crystal	functional	closest B-B approach [Å]	shortest boron-titanium distance [Å]	closest Ti-Ti approach [Å]
(11-23)[1-100] symmetric tilt grain boundary in AlB2-type TiB2	r2SCAN	1.71	2.16	2.87